Computed values

* SrCaV2O6 [Pmc21], u: 5.0, j: 0.47, bands: r2scan, kelvin: 600: r2SCAN+DMFT on the frontier bands at 600 K with U = 5 eV and J = 0.47 eV, paramagnetic paramagnetic DMFT energy gap in a low-energy model of the frontier bands 0.0 eV, long-lived local moment along one axis from paramagnetic DMFT on the frontier bands 0.6 μB
* Ruddlesden-Popper Sr3Mo2O7 [I4/mmm], bands: r2scan, kelvin: 600: r2SCAN+DMFT on the frontier bands at 600 K, paramagnetic paramagnetic DMFT energy gap in a low-energy model of the frontier bands 0.0 eV, long-lived local moment along one axis from paramagnetic DMFT on the frontier bands 0.8 μB